Computed values

formula & system & functional & conduction-band discontinuity ΔE$_C$ with respect to CdTe (HSE06 hybrid functional) [eV] & HSE06 VBO for holes coming from CdTe [eV] & lowest carrier injection barrier from CdTe calculated with the HSE06 hybrid functional [eV] \\
\hline
ilmenite-type ZnMnO$_3$ (01$\bar{1}$2) surface & against: CdTe & band alignment (HSE06, as a correction to r2SCAN+rVV10) & 0.08 & 1.73 & 0.08 \\